We ran r2SCAN+rVV10 on C2H6CuISe (space group #14) and found that its average Bader charge of Cu is 0.36 e, its average Bader charge of C is -0.24 e, its average Bader charge of H is 0.07 e, its average Bader charge of Se is 0.20 e and its average Bader charge of I is -0.49 e. When La2Pt3GeSi4 (space group P-4m2) is calculated with r2SCAN, the average Bader charge of La is 1.60 e, the average Bader charge of Pt is -1.72 e, the average Bader charge of Ge is -0.32 e and the average Bader charge of Si is 0.57 e. We ran r2SCAN on AgAl11O17 (space group #40) and found that its average Bader charge of Ag is 0.74 e, its average Bader charge of Al is 2.58 e and its average Bader charge of O is -1.71 e. We ran r2SCAN on TiMo3 (space group #11) and found that its average Bader charge of Ti is 1.18 e and its average Bader charge of Mo is -0.39 e.